DFT results

Task: estimate the DFT-HSE06 result for a pair made of a Sc dopant on a Hf site and a Ti dopant on a Hf site in HfO2 [Pca21] (charge 0, spin 1/2, about C1 symmetry, nucleus: Hf with 7 O at 2.02 to 2.30 Å, 2.3 Å from the atom with the most spin) (remark: a lower, rearranged state exists; the electron may be partly the host's own).
Answer: Voronoi spin population of the atom -0.010 electrons, p-orbital spin population in the atom's PAW sphere -0.001 electrons and integrated d spin density inside the atomic PAW sphere -0.010 electrons